Calculated properties

Within WC, Si6CSn4Ge (space group P1, no. 1) (remark: doubtful: it includes the strain energy of another functional's geometry) is found to have an energy relative to the composition-weighted average of Si6CGe5 and Si6CSn5 in their C2 forms of 20.98 meV per atom.